Simulation summary

With HSE06, we obtain for V_O with added H near the a-ZrO2/a-Al2O3 interface (a-Al2O3 side of interface 1, d = 1.9 Å) (remark: one site in one model; the passivant doesn't stay bonded at the defect; includes a wider rearrangement of the stack; this method missed its lab check) a Fermi level above the amorphous ZrO2 VBM at which charge states +3 and +1 have equal formation energy of 3.59 eV.